Compound; Symmetry; Method; Excess enthalpy over a mechanical mixture of Cm GaAlS3 and Cm InAlS3 [meV atom⁻¹]
Al2GaInS6; Cm, monoclinic; DFT-PBEsol; -15.23